[DFT (r2SCAN)] MnO5V2 (space group Cmcm, #63): ρ = 3.78 g/cc, energy above the lowest-energy combination of other phases = 28 meV atom⁻¹, crystal binding energy relative to isolated atoms = 5.83 eV atom⁻¹
[r2SCAN+rVV10] Ba2S3 (space group I4_1md, #109): ρ = 4.33 g/cc, energy above the lowest-energy combination of other phases = 40 meV atom⁻¹, crystal binding energy relative to isolated atoms = 4.69 eV atom⁻¹; vs measured: density = 4.13 g/cm³ (single crystal, X-ray density, X-ray diffraction)
[DFT (PBE)] Li7CuO5(O2)3 (space group Cm): ρ = 2.73 g/cc, energy above the lowest-energy combination of other phases = 68 meV atom⁻¹, crystal binding energy relative to isolated atoms = 3.66 eV atom⁻¹, total DOS at the Fermi energy = 0.26 per eV per atom
[DFT (r2SCAN)] Al2O6SrU (space group Pmn2_1, #31): ρ = 7.43 g/cc, energy above the lowest-energy combination of other phases = 71 meV atom⁻¹, crystal binding energy relative to isolated atoms = 6.51 eV atom⁻¹
[DFT (r2SCAN)] Bi2O6Sr (space group P6_3/mcm, #193): ρ = 6.85 g/cc, crystal binding energy relative to isolated atoms = 4.08 eV atom⁻¹
[r2SCAN+U] FeMnO3 (space group R3, #146): ρ = 5.22 g/cc, energy above the lowest-energy combination of other phases = 45 meV atom⁻¹; vs measured: FeMnO3 (bixbyite, Ia-3): density = 5.032 g/cm³ (X-ray)
[r2SCAN+U] Cr3F12K4 (space group P4/mmm, #123): ρ = 3.30 g/cc
[DFT (r2SCAN)] Cs3PrS3 (space group C2/m): ρ = 3.51 g/cc, energy above the lowest-energy combination of other phases = 72 meV atom⁻¹